First-principles data

compound & symmetry & functional & remark & result & measured \\
\hline
CuPt₃CrS₅ & P1̄, No. 2 & r2SCAN+rVV10 & the magnetic order is undecided & site magnetic moment (max.) 2.82 μB; magnetization 0.00 T; Fermi-level spin polarization magnitude 22 %; energy change from FM to the most stable non-FM ordering -1 meV per magnetic atom & - \\
Sc₂Hf₂Fe₅Co₃ & P6̄m2, No. 187 & DFT-r2SCAN & - & site magnetic moment (max.) 2.67 μB; magnetization 0.88 T; Fermi-level spin polarization magnitude 50 %; energy change from FM to the most stable non-FM ordering 89 meV per magnetic atom & - \\
Mn₂FeIr & P3₁21, No. 152 & DFT-r2SCAN & - & site magnetic moment (max.) 3.64 μB; magnetization 0.00 T; Fermi-level spin polarization magnitude 0.00 %; energy change from FM to the most stable non-FM ordering -249 meV per magnetic atom & - \\
Fe₂ScSbS₅ & P2₁/m, No. 11 & r2SCAN+rVV10 & - & site magnetic moment (max.) 3.33 μB; magnetization 0.00 T; Fermi-level spin polarization magnitude 0.00 % & - \\
TiMnSi₄ & F222, No. 22 & DFT-r2SCAN & - & site magnetic moment (max.) 1.83 μB; magnetization 0.00 T; Fermi-level spin polarization magnitude 0.00 %; energy change from FM to the most stable non-FM ordering -9 meV per magnetic atom & - \\
ScGa₂CrSe₆ & Cm, No. 8 & r2SCAN+rVV10 & - & site magnetic moment (max.) 2.94 μB; magnetization 0.00 T; energy change from FM to the most stable non-FM ordering -8 meV per magnetic atom & - \\
Co₂Ni₄B & P2₁/c, No. 14 & DFT-r2SCAN & the magnetic order is undecided & site magnetic moment (max.) 2.01 μB; magnetization 0.77 T; Fermi-level spin polarization magnitude 44 %; energy change from FM to the most stable non-FM ordering 0.0 meV per magnetic atom & - \\
Cs₂EuO₂ & Pbcn, No. 60 & DFT-r2SCAN & - & site magnetic moment (max.) 6.48 μB; magnetization 0.00 T; energy change from FM to the most stable non-FM ordering -1 meV per magnetic atom & - \\
Nb4V3Mn11 & P-3m1 & DFT-r2SCAN & - & site magnetic moment (max.) 2.97 μB; magnetization 0.20 T; Fermi-level spin polarization magnitude 6 % & - \\
Sr₃IrO₅ & C2/c, No. 15 & DFT-r2SCAN & - & site magnetic moment (max.) 0.49 μB; magnetization 0.00 T; energy change from FM to the most stable non-FM ordering -5 meV per magnetic atom & - \\
CeScCdH7 & C2/m & r2SCAN+rVV10 & - & site magnetic moment (max.) 0.89 μB; magnetization 0.00 T; Fermi-level spin polarization magnitude 0.00 %; energy change from FM to the most stable non-FM ordering -34 meV per magnetic atom & - \\
Pd₂Au₂MoTe₅ & Cmcm, No. 63 & r2SCAN+rVV10 & - & site magnetic moment (max.) 1.24 μB; magnetization 0.00 T; Fermi-level spin polarization magnitude 0.00 %; energy change from FM to the most stable non-FM ordering -70 meV per magnetic atom & - \\
Hf₂Mo₂N & P4/mmm, No. 123 & DFT-r2SCAN & the magnetic order is undecided & site magnetic moment (max.) 0.16 μB; magnetization 0.02 T; Fermi-level spin polarization magnitude 1 %; energy change from FM to the most stable non-FM ordering 0.0 meV per magnetic atom & - \\
half-Heusler MnCoSb & F-43m & DFT-r2SCAN & - & site magnetic moment (max.) 3.69 μB; magnetization 0.73 T; Fermi-level spin polarization magnitude 68 %; energy change from FM to the most stable non-FM ordering 9 meV per magnetic atom & saturation moment per atom = 1.33 μB (C1b) \\
infinite-layer NdNiO₂ & - & DFT-PBEsol & 4f moments left out & site magnetic moment (max.) 0.53 μB; magnetization 0.00 T; Fermi-level spin polarization magnitude 0.00 %; energy change from FM to the most stable non-FM ordering -28 meV per magnetic atom & - \\
NbCo3P2 & P21/m & r2SCAN+rVV10 & - & site magnetic moment (max.) 1.30 μB; magnetization 0.00 T; Fermi-level spin polarization magnitude 0.00 %; energy change from FM to the most stable non-FM ordering -47 meV per magnetic atom & - \\
Au2RuMoO6 & Pc & DFT-r2SCAN & - & site magnetic moment (max.) 0.81 μB; magnetization 0.00 T; energy change from FM to the most stable non-FM ordering -10 meV per magnetic atom & - \\
Mn₄GaGe & P6̄m2, No. 187 & DFT-r2SCAN & - & site magnetic moment (max.) 3.70 μB; magnetization 0.00 T; Fermi-level spin polarization magnitude 0.00 %; energy change from FM to the most stable non-FM ordering -54 meV per magnetic atom & - \\
VOsSi & Pnma, No. 62 & DFT-r2SCAN & - & site magnetic moment (max.) 1.24 μB; magnetization 0.00 T; Fermi-level spin polarization magnitude 0.00 %; energy change from FM to the most stable non-FM ordering -44 meV per magnetic atom & - \\
CuCo2Se3 & P3m1 & r2SCAN+rVV10 & the magnetic order is undecided & site magnetic moment (max.) 1.93 μB; magnetization 0.04 T; Fermi-level spin polarization magnitude 15 % & - \\
BaY3Si2 & C2/m & DFT-r2SCAN & the magnetic order is undecided & site magnetic moment (max.) 0.20 μB; magnetization 0.03 T; Fermi-level spin polarization magnitude 36 % & - \\
Ru₂O₃(SO₄) & P1̄, No. 2 & r2SCAN+rVV10 & - & site magnetic moment (max.) 0.70 μB; magnetization 0.00 T & - \\
Mn₂₂AgB₆ & Fm3̄m, No. 225 & DFT-r2SCAN & - & site magnetic moment (max.) 3.60 μB; magnetization 0.22 T; Fermi-level spin polarization magnitude 20 %; energy change from FM to the most stable non-FM ordering -233.3 meV per magnetic atom & - \\
V₅Mn₂Zn₃ & Pmmm, No. 47 & DFT-r2SCAN & - & site magnetic moment (max.) 3.15 μB; magnetization 0.00 T; Fermi-level spin polarization magnitude 0.00 % & - \\